Calculated properties

Calculations on MnCo2Ni4 (Cm) with PBEsol+DMFT yield a calculated band gap of 0.00 eV.
With PBEsol, we obtain for Au₄Ag₅In(100) surface (C2/m) (14.5 Å film) a calculated band gap of 0.00 eV.
With HSE06, we obtain for IrGa₄Al (I4/mcm) a calculated band gap of 0.00 eV.
Calculations on ScRhSi₃ (Cmmm) with r2SCAN+rVV10 yield a calculated band gap of 0.00 eV.
With r2SCAN+D3(BJ), we obtain for CaRh₂GaSi(100) surface (I4mm) (6.2 Å film) a calculated band gap of 0.00 eV.
Calculations on BaScSn (P4/nmm) with r2SCAN+rVV10 yield a calculated band gap of 0.00 eV.
With r2SCAN+SOC, we obtain for V₅Ru₂(001) surface (C2/m) (13.1 Å film) a calculated band gap of 0.00 eV.
Calculations on Li₄BaBi₂ (R-3m) with HSE12 yield a calculated band gap of 1.07 eV.
With rev-vdW-DF2, we obtain for TaSn₃TeS₅Se₂ (Pm) a calculated band gap of 0.00 eV.
Calculations on YZnNiGe₂(100) surface (I-4m2) (8.0 Å film) with PBEsol yield a calculated band gap of 0.00 eV.
With HSE06, we obtain for Hg₂Zn₃S₅ (Cm) a calculated band gap of 1.66 eV.
With PBEsol, we obtain for the (110) surface of Rb2Cd2SSe2 (C2/m) (8.1 Å film) a calculated band gap of 1.85 eV.
Calculations on a (010) thin film of Ni₂GaP (about 8 Å thick (on the ordered crystal's own axes), with As for the outermost P) with HSE06 yield a calculated band gap of 0.00 eV.
With r2SCAN, we obtain for Mn₆Al₂GaB₆ (C2/m) a calculated band gap of 0.00 eV.
Calculations on TiTa₄Mo₅(101) surface (P4/mmm) (9.4 Å film) with r2SCAN yield a calculated band gap of 0.00 eV.
Calculations on Zr₅AlPb₂(101) surface (I4/mcm) (9.9 Å film) with HSE06 yield a calculated band gap of 0.00 eV.